First-principles data

| Compound | System | Theory | Remark | Total energy relative to the ferroelectric orthorhombic phase (Pca21) [meV per formula unit] |
|---|---|---|---|---|
| antipolar orthorhombic (Pbca) HfO2 with Se on 6.25% of the anion sites | stress-free, Hf32O60Se4 cell | DFT-r2SCAN | not checked against measurements | -17.9 |